Computed values

MgSnCTe in #160 / PET-OMat-S (machine-learned potential) / elastic stiffness constant C44 14.73 GPa
InGaPAs in P3m1 / GFN1-xTB (tight binding) / elastic stiffness constant C44 21.79 GPa / Poisson's ratio from the Hill-averaged bulk and shear moduli 0.316 / polycrystalline P-wave velocity 4.511 km s⁻¹ / transverse acoustic velocity vT in polycrystalline form 2.341 km s⁻¹ / Debye characteristic temperature from elastic data 268.9 K
Ti4InC2Sb in #187 / PET-MAD-S 1.6 (machine-learned potential) / elastic stiffness constant C44 83.79 GPa / Poisson's ratio from the Hill-averaged bulk and shear moduli 0.226 / polycrystalline P-wave velocity 6.185 km s⁻¹ / transverse acoustic velocity vT in polycrystalline form 3.679 km s⁻¹ / Debye characteristic temperature from elastic data 492.2 K
AgCuNiSn in #216 / PBEsol / elastic stiffness constant C44 71.13 GPa
Fe3Co10Ni in #156 / MACE-MPA-0 (machine-learned potential) / elastic stiffness constant C44 47.40 GPa
CdGeN2 in #156 / PET-OMat-S (machine-learned potential) / elastic stiffness constant C44 38.39 GPa
In3PAsSb in P3m1 / PBEsol / elastic stiffness constant C44 22.15 GPa / Poisson's ratio from the Hill-averaged bulk and shear moduli 0.302 / Vickers hardness (empirical model) 3.715 GPa / polycrystalline P-wave velocity 3.994 km s⁻¹ / transverse acoustic velocity vT in polycrystalline form 2.126 km s⁻¹ / Debye characteristic temperature from elastic data 229.9 K
TlGaTe2 in I4/mcm / r2SCAN / elastic stiffness constant C44 15.37 GPa / Poisson's ratio from the Hill-averaged bulk and shear moduli 0.257 / polycrystalline P-wave velocity 2.541 km s⁻¹ / transverse acoustic velocity vT in polycrystalline form 1.452 km s⁻¹ / Debye characteristic temperature from elastic data 151.7 K; vs observed: Debye temperature = 155 K (TlSe type)
FeNi2 in #139 / MEAM (force field) / elastic stiffness constant C44 82.55 GPa / Poisson's ratio from the Hill-averaged bulk and shear moduli 0.326 / polycrystalline P-wave velocity 5.662 km s⁻¹ / transverse acoustic velocity vT in polycrystalline form 2.877 km s⁻¹ / Debye characteristic temperature from elastic data 427.3 K
ordered Sn0.5Ge0.5 in #186 / PBE (remark: doubtful) / elastic stiffness constant C44 24.10 GPa / Poisson's ratio from the Hill-averaged bulk and shear moduli 0.242 / polycrystalline P-wave velocity 3.971 km s⁻¹ / transverse acoustic velocity vT in polycrystalline form 2.318 km s⁻¹ / Debye characteristic temperature from elastic data 246.4 K
Sr2F3Cl in #160 / PET-MAD-S 1.6 (machine-learned potential) / elastic stiffness constant C44 15.50 GPa
Ga3Al3P2As4 in #156 / PET-MAD-S 1.6 (machine-learned potential) / elastic stiffness constant C44 35.24 GPa / Poisson's ratio from the Hill-averaged bulk and shear moduli 0.248 / Vickers hardness (empirical model) 6.490 GPa
Nb4C5 in #87 / PET-OMat-S (machine-learned potential) / elastic stiffness constant C44 121.7 GPa / largest normal-mode wavenumber at the simulation cell's Brillouin-zone center 660.0 1/cm / Poisson's ratio from the Hill-averaged bulk and shear moduli 0.240 / polycrystalline P-wave velocity 8.150 km s⁻¹ / transverse acoustic velocity vT in polycrystalline form 4.766 km s⁻¹ / Debye characteristic temperature from elastic data 682.1 K
Hf4NbC5 in #139 / PET-OMat-S (machine-learned potential) / elastic stiffness constant C44 157.8 GPa / Poisson's ratio from the Hill-averaged bulk and shear moduli 0.208 / polycrystalline P-wave velocity 6.378 km s⁻¹ / transverse acoustic velocity vT in polycrystalline form 3.874 km s⁻¹ / Debye characteristic temperature from elastic data 552.3 K
SrBi2O6 in P-31m / SevenNet-l3i5 (machine-learned potential) / elastic stiffness constant C44 28.36 GPa / Poisson's ratio from the Hill-averaged bulk and shear moduli 0.301 / polycrystalline P-wave velocity 4.048 km s⁻¹ / transverse acoustic velocity vT in polycrystalline form 2.161 km s⁻¹ / Debye characteristic temperature from elastic data 281.0 K
ScZnAlO4 in R3m / rigid-ion Morse (force field) / elastic stiffness constant C44 77.99 GPa